First-principles data

Q: What does r²SCAN give for BGa4P4Sb [R3m] (at 3 GPa)?
A: The density of states within about 0.2 eV of the Fermi level is 0.103 states/eV per atom.

Task: estimate the HSE result for Cu2PSe4 [I-42m].
Answer: density of states within about 0.2 eV of the Fermi level 0.715 states/eV per atom

Q: What does TASK give for Fe3Al [Fm-3m]?
A: The density of states within about 0.2 eV of the Fermi level is 0.842 states/eV per atom, the mean Fermi velocity is 3.324 10⁵ m/s, the spin polarisation near the Fermi level is -66.98 % and the largest spin moment on one atom is 2.765 μB.
Experiment gives it an ordered moment of 2.16 μB (DO3, for Fe, 298 K, Fe_II site (8 Fe neighbours), spin moment, neutron diffraction).

Q: What does rSCAN give for Ag3In [P-6m2]?
A: The density of states within about 0.2 eV of the Fermi level is 0.245 states/eV per atom.